Computed values

A nanosheet of niobium tin selenide (NbSn₂Se₆) (space group #12) (1-layer) was studied in PET-OMat-S (machine-learned potential) (remark: doubtful: it includes the strain energy of another functional's geometry), where its formation energy equals -0.45 eV per atom. Within PBE+D3(BJ), ZrPtS4 (space group P2/m) is found to have an a-axis lattice constant of 5.627 Å, a b-axis length of 3.607 Å, a unit-cell parameter c of 5.826 Å, a density of 5.829 g cm⁻³, a mean NN distance of 2.449 Å and a mean Pt–neighbor distance (6 nearest neighbors) of 2.428 Å. As measured, S (Fddd) has a band gap of 2.6 eV (300 K). S (space group P3121) was studied in r2SCANh, where its calculated widest gap in the density of states around EF equals 3.467 eV and its calculated HOMO-LUMO gap equals 3.467 eV. Within PBE, indium aluminum phosphide (In₄AlP₅) (space group #8) is found to have an a-axis lattice constant of 7.173 Å, a b-axis length of 4.142 Å and a unit-cell parameter c of 17.08 Å. Within PBE, the (11-20) facet of potassium yttrium sulfide (KYS₂) (space group #166) (t_film = 10.1 Å) is found to have a specific surface energy of 0.68 J/m2. Within PBE, the point defect Ga_C in lithium carbide (LiC) (space group #71) (-1.5% (100) epitaxial strain, dopant fraction 1/16) (remark: doubtful: the moment doesn't fit the electron count, so bands are partly filled on this k-mesh) is found to have a net magnetic moment of the simulation cell (spin only) of 0.778 μB and a maximum local spin moment of 0.116 μB. Experiment gives Ga0.75Al0.25As (alloy, F-43m) a band gap of 1.81 eV (film, 300 K, direct, reflectivity). The (11-20) facet of gallium aluminum arsenide (Ga₃AlAs₄) (space group #156) (t_film = 8.0 Å) was studied in r2SCAN, where its calculated minimum direct energy gap equals 1.972 eV. Within revPBE, the (010) facet of hafnium tin oxide (HfSnO₄) (space group #11) (t_film = 6.9 Å) (remark: doubtful: it includes the strain energy of another functional's geometry) is found to have a specific surface energy of 0.86 J/m2. FH₂La (space group #191) was studied in PBEsol, where its atomic volume equals 17.2 Å³/atom. Be₂SSeTe₃Zn₃ (space group #6) was studied in PET-MAD-S 1.6 (machine-learned potential), where its formation energy equals -0.65 eV per atom. The (11-20) surface of InGaAsP (space group P3m1) (6.2 Å film) was studied in PBE, where its mean NN distance equals 2.440 Å, its film thickness measured between the outermost atomic centers equals 4.586 Å and its shortest interatomic distance equals 2.329 Å. A sheet of WMoO4 was studied in PBE, where its CBM depth below vacuum equals 5.30 eV. NbSe₂Ta₂Te₄ (space group #8) was studied in PBE+D3(BJ), where its a-axis lattice constant equals 14.16 Å, its b-axis length equals 3.530 Å and its unit-cell parameter c equals 9.012 Å. Within PBE, AgBr₆CsInRb (space group #216) is found to have an atomic volume of 35.1 Å³/atom. Within MACE-MPA-0 (machine-learned potential), the neutral point defect V_W in MoSe₃TeW (space group #156) (24-atom host supercell, chemical potentials taken from the elemental phases) (remark: doubtful: it includes the strain energy of another functional's geometry) is found to have a formation energy of 1.93 eV. Within PBE, BC8 Ge(110) (5.0 Å layer with hydrogen surface passivation) is found to have a calculated electronic band gap of 1.33 eV. Within LDA, HfZr3S8 (space group C222) (remark: doubtful: the gap is so narrow that the bands may be crossed or inverted) is found to have a calculated electronic band gap of 0.02 eV. Within PBE, Mg2Cd3ZnTe6 (space group P2) is found to have an a-axis lattice constant of 6.542 Å, a b-axis length of 6.519 Å and a unit-cell parameter c of 10.24 Å. The neutral point defect Se_Te in MoSeTe (space group #187) (24-atom host supercell, chemical potentials taken from the elemental phases) was studied in PET-OMAD-S (machine-learned potential) (remark: doubtful: it includes the strain energy of another functional's geometry), where its formation energy equals -0.73 eV. Within PBE, the (010) facet of hafnium molybdenum silicide (HfMoSi) (space group #62) (t_film = 5.2 Å) (remark: doubtful: it includes the strain energy of another functional's geometry) is found to have a specific surface energy of 2.64 J/m2. When bulk AlN (wurtzite, P63mc) is measured, the band gap is 6.1 eV (0 K). rock-salt AlN(001) (t_film = 10.1 Å) was studied in HSE06, where its calculated electronic band gap equals 4.32 eV. Within HSE06, AlBiLaO₆Sc (space group #146) (remark: doubtful: it includes the strain energy of another functional's geometry) is found to have an alloy formation enthalpy from the R3 parent compounds Bi₂ScAlO₆ and La₂ScAlO₆ of 10.38 meV atom⁻¹. Within PBE+D3(BJ), a nanosheet of BrOV (space group #59) (2 layers thick) is found to have a cleavage energy of 0.30 J/m2. The neutral point defect Cs_Rb in cesium rubidium hydride (CsRb₃H₄) (space group #221) (32-atom host supercell, chemical potentials taken from the elemental phases) was studied in PBE+D3 (remark: doubtful: it includes the strain energy of another functional's geometry), where its formation energy equals 0.05 eV. Within MACE-MPA-0 (machine-learned potential), ruthenium nickel silicide (RuNiSi₂) (space group #4) is found to have an atomic volume of 12.2 Å³/atom. Within r2SCAN, the (001) facet of Fe-Co-Ni compound Fe₂CoNi (space group #63) (t_film = 8.1 Å) (remark: doubtful: it includes the strain energy of another functional's geometry) is found to have a specific surface energy of 2.16 J/m2. Within HSE06@PBE, Mg₃S₃SeZn (space group #8) is found to have a calculated electronic band gap of 3.65 eV. Within MACE-MPA-0 (machine-learned potential), the (101) surface of Bi2O2Se (space group I4/mmm) (11.1 Å film) is found to have a specific surface energy of 0.37 J/m2. The (11-20) facet of cadmium zinc selenide (CdZnSe₂) (space group #156) (t_film = 8.4 Å) was studied in PBE, where its specific surface energy equals 0.21 J/m2. Within PBEsol, Al₂NP (space group #166) is found to have an atomic volume of 11.8 Å³/atom. The (100) facet of scandium indium nitride (Sc₃InN₄) (space group #139) (t_film = 4.5 Å) was studied in HSE03, where its CBM depth below vacuum equals 2.27 eV. Within GW (G₀W₀@PBE), aluminum gallium phosphide (AlGa₃P₄) (space group #215) is found to have a calculated electronic band gap of 2.06 eV.